When a neutral Ba vacancy (6-fold site) in Ba2SiS4 in Ama2 (28-atom cell) is calculated with rVV10, the computed width of the largest electronic gap close to EF is 2.661 eV and the computed gap between the highest occupied and lowest unoccupied levels is 0.311 eV.

When Ni3PtFe2Mn4(1 1 0) surface in P4mm, tetragonal (6.0 Å slab) is calculated with DFT-PBEsol (remark: doubtful), the computed VBM–CBM gap is 0.00 eV.